DFT results

Q: What does RPBE give for cubic CsK₃Na₄Se₄ (P4̄3m)?
A: The mean electron mass is 0.30 m_e.

Q: What does PBE give for monoclinic InScGa₂Al₂N₆ (Cm)?
A: The mean electron mass is 0.22 m_e.

Q: What does PBEsol give for BiAuO3 (Ama2)?
A: The mean electron mass is 1.11 m_e.

Task: estimate the GLLB-SC result for a sheet of ZrSSe (P3m1) (3 layers).
Answer: mean electron mass 0.46 m_e

Q: What does PBEsol give for Cd2ZnTe3 (Pm)?
A: The mean electron mass is 0.06 m_e.

Task: estimate the PBE result for SnSiO4 (I41md).
Answer: mean electron mass 0.26 m_e

Task: estimate the r2SCAN result for monoclinic Al₅Ga₃As₄Sb₄ (Pm).
Answer: mean electron mass 0.09 m_e

Task: estimate the PBE result for monoclinic Mg₄Cd₃O₇ (C2/m).
Answer: mean electron mass 0.22 m_e

Task: estimate the LDA result for a nanosheet of 3R-MoSSe (R3m) (3-layer stack) (remark: doubtful).
Answer: mean electron mass 0.73 m_e

Q: What does PBE give for InGaSe2 (R3m)?
A: The mean electron mass is 0.08 m_e.

Q: What does PBE give for PbCdSSe (P63mc) (remark: doubtful)?
A: The mean electron mass is 0.17 m_e.

Task: estimate the PBE result for tetragonal AlGe₂TaO₈ (I4̄m2).
Answer: mean electron mass 0.41 m_e

Q: What does PBE give for InGa2AlO6 (R3)?
A: The mean electron mass is 0.23 m_e.

Q: What does PBE give for Na2TaNbO6 (R3)?
A: The mean electron mass is 0.63 m_e.

Q: What does PBE+D3(BJ) give for a sheet of Zr2SnPtS8 (C2/m) (2 layers) (remark: doubtful)?
A: The mean electron mass is 0.56 m_e.

Q: What does PBEsol give for monoclinic Y₂AgAuTi₄O₁₂ (Pm)?
A: The mean electron mass is 6.11 m_e.

Q: What does PBEsol give for cubic CuAg₃I₄ (P4̄3m)?
A: The mean electron mass is 0.15 m_e.

Q: What does PBE+D3(BJ) give for a sheet of ZrAsBr (P3m1) (1 layer)?
A: The mean electron mass is 1.74 m_e.

Task: estimate the PBEsol result for cubic Cs₄SnPb₃Cl₁₂ (Im3̄m).
Answer: mean electron mass 0.23 m_e

Q: What does PBE+D3 give for monoclinic Mg₂CdZn₃O₆ (Cm)?
A: The mean electron mass is 0.20 m_e.

Q: What does AM05 give for monoclinic Bi₄Se₃SI₄ (Pm) (remark: doubtful: it relaxed to a cell whose proportions differ from the given one's by over 8%)?
A: The mean electron mass is 0.44 m_e.

Task: estimate the PBE result for In2Ga4Al6As3P9 (P1).
Answer: mean electron mass 0.34 m_e

Q: What does revPBE give for NaLiTaNbO6 (R3)?
A: The mean electron mass is 1.39 m_e.

Q: What does TASK give for triclinic Mg₃Cd₅Zn₂S₆Se₄ (P1)?
A: The mean electron mass is 0.25 m_e.